1. CuCoFe2 (space group Pmmm): WC magnetic moment 1.54 μ_B/atom
2. AsRuO3 (space group R3m), (0001) in-plane biaxial strain of -0.8%: DFT-LDA volume per atom 12.4 A^3/atom
3. Al2ScLaO6 (space group P-3m1): GGA-PBEsol heat of formation -3.20 eV/atom
4. Al3Co3NbTi (space group P-4m2): PET-OMat-S (machine-learned potential) (remark: without LO-TO splitting) maximum zone-center phonon frequency (no LO-TO splitting) 405 cm-1
5. Bi3AlSc2 (space group P-6m2): rSCAN density of states N(E) averaged over approximately E_F ± 0.2 eV 0.295 states/eV per atom
6. ordered AlP0.5As0.25Sb0.25 (space group R3m): GFN1-xTB (tight binding) G_H 12.73 GPa, E_Hill 35.99 GPa, C11 104.1 GPa, C12 64.55 GPa, C13 40.05 GPa, C33 128.2 GPa
7. η-InCu2 (space group P6_3/mmc), pressurized to 7.5 GPa: r2SCAN meta-GGA volumetric change -5.475 %
8. MoTi (space group Cmmm), sheared by +2.25% between the [100] and [010] axes: PET-OMAD-S (machine-learned potential) lowest q = 0 optical phonon frequency ν_opt (minus sign if imaginary) 176.8 cm-1
9. Ge3Si5 (space group P3m1), -2% biaxial strain in the (0001) plane: PBE+rVV10L volume per atom 20.8 A^3/atom
10. ZnCoO2 (space group P3m1): DFT-LDA (remark: not the ground state) a-axis length 3.141 angstrom, c-axis length 5.141 angstrom, density ρ 5.909 g cm⁻³, mean nearest-neighbour (NN) spacing 1.912 angstrom, minimum first-shell distance around Co 1.898 angstrom, longest Co bond length in the first coordination shell 1.954 angstrom
11. ordered Ge0.25Sn0.75S0.75Se1.25 (space group P3m1): rev-vdW-DF2 volume per atom 24.2 A^3/atom
12. Si (space group Ia-3), -1.5% biaxial strain in the (001) plane: SCC-DFTB (tight binding) lowest q = 0 optical phonon frequency ν_opt (minus sign if imaginary) 167.0 cm-1